DFT results

Crystal	Space group	System	Method	Remark	Top optical phonon [cm⁻¹]
CdZn$_{3}$Se$_{2}$Te$_{2}$	Cm	+2.4% biaxial strain in the (001) plane	r²SCAN	without LO-TO splitting	197
Zr$_{2}$TaNbGe$_{2}$	Immm	+3% biaxial strain in the (001) plane, other dimensions held	r²SCAN	without LO-TO splitting	240